Calculated properties

With DFT (PBEsol), we obtain for the neutral N vacancy (VN) (site 2 of 2) in Sc10Ge4N3 (I4/mmm) (34-atom supercell, elemental reference states) a defect formation energy of 4.57 eV.
Calculations on a substitutional N impurity at the O site (NO) (3-fold site) in fergusonite GdTaO4 (C2/c) (1 of 16 replaced) with vdW-DF2 (remark: doubtful: it includes the strain energy of another functional's geometry) yield a substitution energy of 5.48 eV.
With HSE06 hybrid DFT, we obtain for CsKTl2Se4 (I422) a calculated band gap of 2.03 eV.
Calculations on the neutral Ag vacancy (VAg) in ScAgZn2 intermetallic (Fm-3m) (32-atom supercell, elemental reference states) with r²SCAN+SOC yield a defect formation energy of 1.97 eV.
With DFT (PBEsol), we obtain for a substitutional Bi impurity at the Zr site (BiZr) (4-fold site) in ordered Zr0.75Ti0.25O2 (Fmm2) (1 of 6 replaced) (remark: doubtful: it relaxed to a cell whose proportions differ from the given one's by over 8%) a substitution energy of 8.06 eV.
With r²SCAN+D3(BJ), we obtain for AlGaPbBr6 (aluminum gallium lead bromide) (R3) an energy of formation of -1.20 eV per atom.
Calculations on a (100) film of RuIn3 intermetallic (ca. 7 Å thick) with DFT (PBEsol) (remark: doubtful) yield a work function of 4.06 eV.
With DFT (PBEsol), we obtain for InGaAlP3 (indium gallium aluminum phosphide) (Cmc2_1) a longitudinal speed of sound in a polycrystal of 5.894 km/s, a transverse speed of sound in a polycrystal of 3.277 km/s and an elastic Debye temperature of 388.8 K.
Calculations on a neutral Al vacancy (site 2 of 2) in LiAgAl2Se4 (I-4) (32-atom cell) with r2SCAN meta-GGA yield a mean outward shift of the defect site's first shell of neighbours of 0.014 Å and a largest shift of a host atom of 0.166 Å.
Calculations on a substitutional Cl impurity at the Se site (ClSe) in GaPSe4 (P-42c) (1 of 32 replaced) with r²SCAN+D3(BJ) yield a calculated gap between filled and empty levels of 0.663 eV.
With DFT (PBEsol), we obtain for the (11-20) facet of NiAgF2 (nickel silver fluoride) (R-3m) (4.4-Å-thick slab) (remark: doubtful) a density of states within about 0.2 eV of the Fermi level of 0.344 states/eV per atom and a spin polarisation near the Fermi level of -82.45 %.
Calculations on the (11-20) facet of LiLuTe2 (lithium lutetium telluride) (R-3m) (10.5-Å-thick slab) with HISS+SOC yield a calculated smallest direct gap of 1.850 eV.
With r2SCAN meta-GGA, we obtain for CuBiHfS4 (Imma) a lattice constant a of 7.491 Å, a lattice constant b of 7.589 Å and a lattice constant c of 10.90 Å.
With DFT-LDA, we obtain for a sheet of Zr3Se4Te2 (C2/m) (thickness 1 layer) (remark: doubtful: it includes the strain energy of another functional's geometry) an energy of formation of -1.16 eV per atom.
Calculations on the (001) facet of KScTi2O6 (potassium scandium titanium oxide) (C2/c) (5.9-Å-thick slab) with DFT (PBEsol) yield an ionization potential of 5.84 eV.
With DFT (PBEsol), we obtain for a substitutional Te impurity at the I site (TeI) (next to 2 In, 1 Na and 3 Rb) in Rb2NaInI4 (rubidium sodium indium iodide) (P2/m) (1 of 16 replaced) a net spin moment of the cell of 1 μB and a largest spin moment on one atom of 0.217 μB.